We ran WC on hexagonal TiHfB4 [P6/mmm] (uniaxial [0001] strain of +3.6%) (remark: without LO-TO splitting) and found that its highest Γ-point phonon frequency is 899 cm-1. We ran PET-MAD-S 1.6 (machine-learned potential) on WTiS4 [Imma] and found that its average volume per atom is 19 Å3/atom.